DFT results

When the (10-10) La3Pt2NiSn3 surface in #189 (19.7 Å film) is calculated with DFT (r2SCAN), the mean distance to the nearest neighbour is 2.886 Å, the distance between the film's outermost nuclei is 18.43 Å and the shortest distance between two atoms is 2.705 Å.
We ran DFT (r2SCAN) on the (100) Ca2ZnNAs surface in #11 (19.0 Å film) and found that its mean distance to the nearest neighbour is 2.224 Å, its distance between the film's outermost nuclei is 16.94 Å and its shortest distance between two atoms is 1.908 Å.
We ran DFT (r2SCAN) on the (100) La2Cu2O5 surface in #12 (12.2 Å film) and found that its mean distance to the nearest neighbour is 2.016 Å, its distance between the film's outermost nuclei is 10.44 Å and its shortest distance between two atoms is 1.873 Å.
When the (101) V3Fe2 surface in #123 (11.2 Å film) is calculated with DFT (r2SCAN) (remark: doubtful), the mean distance to the nearest neighbour is 2.494 Å, the distance between the film's outermost nuclei is 10.79 Å and the shortest distance between two atoms is 2.382 Å.
We ran DFT (PBEsol) on the (11-20) surface of CoPdNi4 in P3m1 (5.1 Å film) and found that its mean distance to the nearest neighbour is 2.376 Å, its distance between the film's outermost nuclei is 4.213 Å and its shortest distance between two atoms is 2.316 Å.
When the (010) CaMg5Se6 surface in #12 (11.7 Å film) is calculated with hybrid DFT (HSE06), the mean distance to the nearest neighbour is 2.625 Å, the distance between the film's outermost nuclei is 10.24 Å and the shortest distance between two atoms is 2.584 Å.
We ran hybrid DFT (HSE06) on the (001) Ca2LaSbO6 surface in #14 (4.1 Å film) and found that its mean distance to the nearest neighbour is 2.068 Å, its distance between the film's outermost nuclei is 3.394 Å and its shortest distance between two atoms is 1.942 Å.
We ran DFT (PBEsol) on a (100) film of Y8Ag2Ga (about 8 Å thick (on the ordered crystal's own axes), with Li for the outermost Ag) and found that its mean distance to the nearest neighbour is 3.108 Å, its height between the outermost atoms is 7.739 Å and its distance from a replaced site to the nearest atom of the rest of the film is 3.217 Å.
We ran DFT (r2SCAN) on the (100) MgCdZn4O6 surface in #12 (19.5 Å film) and found that its mean distance to the nearest neighbour is 2.117 Å, its distance between the film's outermost nuclei is 17.60 Å and its shortest distance between two atoms is 2.045 Å.
We ran DFT (PBEsol) on a (010)-cut slab of TlCdSb (about 10 Å thick, with Na for the outermost Tl) and found that its mean distance to the nearest neighbour is 2.923 Å, its height between the outermost atoms is 7.828 Å and its distance from a replaced site to the nearest atom of the rest of the film is 3.184 Å.
When a (10-10)-cut slab of Cu7Zn2 (about 12 Å thick, with Ni for the outermost Cu) is calculated with DFT (PBEsol), the mean distance to the nearest neighbour is 2.433 Å, the height between the outermost atoms is 10.24 Å and the distance from a replaced site to the nearest atom of the rest of the film is 2.390 Å.
We ran DFT (PBEsol) on the (001) wolframite-type MgWO4 surface in #13 (7.4 Å film) and found that its mean distance to the nearest neighbour is 1.850 Å, its distance between the film's outermost nuclei is 6.787 Å and its shortest distance between two atoms is 1.767 Å.
When the (110) surface of Pd3CuGa2 in P4/mmm (4.4 Å film) is calculated with DFT (r2SCAN), the mean distance to the nearest neighbour is 2.577 Å, the distance between the film's outermost nuclei is 2.440 Å and the shortest distance between two atoms is 2.547 Å.
We ran DFT (r2SCAN) on the (100) Pt4Si surface in #129 (7.9 Å film) and found that its mean distance to the nearest neighbour is 2.465 Å, its distance between the film's outermost nuclei is 5.993 Å and its shortest distance between two atoms is 2.358 Å.
When the (010) CaMg2S3 surface in #71 (5.4 Å film) is calculated with hybrid DFT (HSE06), the mean distance to the nearest neighbour is 2.590 Å, the distance between the film's outermost nuclei is 2.934 Å and the shortest distance between two atoms is 2.536 Å.
When the (0001) surface of Pd2Se3 in R-3c (5.5 Å film) is calculated with DFT (r2SCAN), the mean distance to the nearest neighbour is 2.424 Å, the distance between the film's outermost nuclei is 2.998 Å and the shortest distance between two atoms is 2.394 Å.
When the (100) VCo3Ni4 surface in #139 (3.4 Å film) is calculated with DFT (r2SCAN) (remark: doubtful), the mean distance to the nearest neighbour is 2.369 Å, the distance between the film's outermost nuclei is 1.871 Å and the shortest distance between two atoms is 2.338 Å.
When a (0001)-cut slab of CoNi3Cu2 (about 12 Å thick, with Pd for the outermost Ni) is calculated with DFT (PBEsol), the mean distance to the nearest neighbour is 2.444 Å, the height between the outermost atoms is 10.49 Å and the distance from a replaced site to the nearest atom of the rest of the film is 2.469 Å.
We ran DFT (r2SCAN) on the (110) VCu3O6 surface in #36 (13.2 Å film) and found that its mean distance to the nearest neighbour is 1.786 Å, its distance between the film's outermost nuclei is 12.17 Å and its shortest distance between two atoms is 1.662 Å.
When the (010) K2AuAgO4 surface in #38 (6.4 Å film) is calculated with hybrid DFT (HSE06), the mean distance to the nearest neighbour is 2.135 Å, the distance between the film's outermost nuclei is 4.291 Å and the shortest distance between two atoms is 1.976 Å.
When the (110) surface of MgCd2Te3 in Cmc21 (4.5 Å film) is calculated with hybrid DFT (HSE06), the mean distance to the nearest neighbour is 2.743 Å, the distance between the film's outermost nuclei is 3.723 Å and the shortest distance between two atoms is 2.731 Å.
We ran DFT (PBEsol) on the (010) MnCo2 surface in #63 (12.7 Å film) and found that its mean distance to the nearest neighbour is 2.387 Å, its distance between the film's outermost nuclei is 11.24 Å and its shortest distance between two atoms is 2.378 Å.
We ran DFT (r2SCAN) on the (100) surface of BaAg4Sb2 in P42/mnm (8.5 Å film) and found that its mean distance to the nearest neighbour is 2.849 Å, its distance between the film's outermost nuclei is 7.861 Å and its shortest distance between two atoms is 2.652 Å.
We ran DFT (r2SCAN) on the (010) surface of La2AlSi in Pmc21 (12.1 Å film) and found that its mean distance to the nearest neighbour is 2.856 Å, its distance between the film's outermost nuclei is 10.60 Å and its shortest distance between two atoms is 2.560 Å.
We ran DFT (r2SCAN) on the (110) MgIr8 surface in #139 (11.5 Å film) and found that its mean distance to the nearest neighbour is 2.651 Å, its distance between the film's outermost nuclei is 9.435 Å and its shortest distance between two atoms is 2.624 Å.
We ran DFT (r2SCAN) on the (11-20) surface of V4AuSiC2 in P-6m2 (5.8 Å film) and found that its mean distance to the nearest neighbour is 2.111 Å, its distance between the film's outermost nuclei is 4.501 Å and its shortest distance between two atoms is 1.888 Å.
We ran DFT (PBEsol) on a (100)-cut slab of TaRuRhGe (about 8 Å thick, with Pt for the outermost Rh) and found that its mean distance to the nearest neighbour is 2.603 Å, its height between the outermost atoms is 6.307 Å and its distance from a replaced site to the nearest atom of the rest of the film is 2.667 Å.
When a (110)-cut slab of Ta4VMo (about 9 Å thick, with Ti for the outermost V) is calculated with DFT (PBEsol), the mean distance to the nearest neighbour is 2.678 Å, the height between the outermost atoms is 6.761 Å and the distance from a replaced site to the nearest atom of the rest of the film is 2.722 Å.
We ran r²SCAN+D3(BJ) on a nanosheet of TaWS3Se in #8 (3 layers) and found that its mean distance to the nearest neighbour is 2.442 Å, its height between the outermost atoms is 15.65 Å and its mean spacing of the layers is 6.195 Å.
When the (10-10) Pb2CdSe3 surface in #164 (3.6 Å film) is calculated with hybrid DFT (HSE06), the mean distance to the nearest neighbour is 2.706 Å, the distance between the film's outermost nuclei is 2.446 Å and the shortest distance between two atoms is 2.648 Å.
When the (110) surface of Ca5Pd4Ag in P4/mmm (7.4 Å film) is calculated with DFT (r2SCAN), the mean distance to the nearest neighbour is 2.967 Å, the distance between the film's outermost nuclei is 5.173 Å and the shortest distance between two atoms is 2.845 Å.
When the (010) NbCoGe surface in #62 (3.7 Å film) is calculated with DFT (r2SCAN), the mean distance to the nearest neighbour is 2.404 Å, the distance between the film's outermost nuclei is 2.749 Å and the shortest distance between two atoms is 2.396 Å.